{"formula": "Ta2ZrWC2", "sg": "P3m1", "xc": "r2SCAN", "resistivity times mean free path, ρλ (along c) [10⁻¹⁶ Ω m²]": 89.20}